First-principles data

We ran r²SCAN+U+rVV10 on MoNBr2 (Ama2) and found that its volume is 23.6 Å³ per atom.

We ran r²SCAN on Pb2ScOsO6 (Ima2) and found that its volume is 14.6 Å³ per atom.

When SrMgIn2O5 (P21/m) is calculated with r²SCAN, the volume is 12.9 Å³ per atom.

When ScGaHfO5 (P2/m) is calculated with r²SCAN, the volume is 12.7 Å³ per atom.

We ran r²SCAN+rVV10 on SnNbSe4 (P63/mmc) and found that its volume is 26.5 Å³ per atom.

We ran r²SCAN+rVV10 on Pd2Au2MoTe5 (P1) and found that its volume is 23.3 Å³ per atom.

When SrNiC (P-1) is calculated with r²SCAN, the volume is 18.8 Å³ per atom.

When ZnCr4N3 (Cmcm) is calculated with r²SCAN, the volume is 10.3 Å³ per atom.

When GeSb4Te6S (P-3m1) is calculated with rev-vdW-DF2, the volume is 30.5 Å³ per atom.

We ran r²SCAN+rVV10 on PdTiS2 (C2/m) and found that its volume is 16.5 Å³ per atom.

We ran GGA-PBEsol on ZrNb2N2 (P6_3/mmc) and found that its volume is 12.7 Å³ per atom.

We ran r²SCAN on Ni9N (P-31m) and found that its volume is 10.2 Å³ per atom.

When Ba2Ru3O9 (I23) is calculated with r²SCAN, the volume is 14.8 Å³ per atom.

We ran r²SCAN on Sc2Ir2B (I4/mmm) and found that its volume is 15.1 Å³ per atom.

We ran r²SCAN on HfAl4 (Cmcm) (without spin polarization) and found that its volume is 16.7 Å³ per atom.

When Ni2Sc2Te5 (Cm) is calculated with r²SCAN+rVV10, the volume is 24.6 Å³ per atom.